DFT results

Within r2SCAN ΔSCF on r2SCAN+rVV10 geometries, a surface Ga atom (bonded to 3 O; 1.3 Å below the adsorbate-free surface's top heavy atom) beside reacted AlMe2Cl (split into CH3AlCl (on O) and CH3 (on O)) on pristine surface of amorphous InGaZnO4 (coverage = 0.86/nm2) (remark: its lab check passed, but had no case like this; one small patch, and a learned potential made the glass; other products may be lower) is found to have a Ga 2p3/2 chemical shift referenced to the substrate's own Ga 2p3/2 line of 0.42 eV, an initial-state contribution to the Ga 2p3/2 core-level shift relative to the substrate peak of 0.72 eV and a final-state component of the Ga 2p3/2 CLS (referenced to the substrate line) of -0.30 eV.